DFT results

We ran r²SCAN+rVV10 on the reaction WF5* + H2 → WHF4* + HF on amorphous SiO₂ with an OH density of 4.1 per nm², holding the product of O-H* + WF₆ → O-WF₅* + HF (simulation cell cross-section 1.45 nm²) (remark: not checked against measurements; one patch of a glass that a learned potential made; the reference surface relaxed to a lower form; the slab has a lower form) and found that its barrier height measured from the adsorbed state is 1.64 eV, its ETS relative to the separated reactants is 1.58 eV, its energy of the adsorbed products relative to the separated reactants is 1.21 eV, its energy of the separated products relative to the separated reactants is 1.51 eV, its ΔE_rxn (separated reactants → separated products, surface annealed) is 1.37 eV and its reaction energy for desorption of the gaseous product is 0.31 eV.
We ran HSE06-D3(BJ)//r²SCAN+rVV10 with a ωB97M-V cluster correction on the etch step (*Ge)SiCl3 + Cl(g) → *Ge• + SiCl4(g) (Cl• breaking the last Si-Ge back bond, from the Si side; once the site has reacted with 2 Cl2; Ge in place of three of the site's Si neighbours) on Si(100)-(2×1), with one Cl on each dimer atom (1.18 nm² cell) (remark: r2SCAN+rVV10 missed its lab check on barriers; a lower path may exist; includes the strain of a crowded layer; semilocal DFT tends to lower or remove radicals' barriers) and found that its barrier height measured from the adsorbed state is 0.79 eV.